A Zn atom (bonded to 4 O; 3.73 Å from the defect) at an O vacancy (charge 0; the missing O was bonded to 2 Ga and 1 Zn; nearest metals Ga at 2.1 Å, Ga at 2.4 Å, Zn at 2.6 Å, In at 3.6 Å and In at 3.6 Å) in a-InGaZnO4 (low density, 4.75 g/cc) was studied in DFT (r2SCAN) (remark: not checked against measurements; a learned potential made the glass; with the core hole its sign may differ), where its initial-state Zn 1s core-level binding energy shift relative to the Zn average in the defect-free film equals 0.35 eV and its Zn 1s binding energy shift in the initial-state approximation, relative to the same atom without the defect equals -0.07 eV.